Ga1 Ge2 Pt8 (space group Immm) | r2SCAN meta-GGA | bulk modulus K: 207 GPa
Ag1 Bi1 F4 (space group Pmn21) | PET-MAD-S 1.6 (machine-learned potential) | bulk modulus K: 60 GPa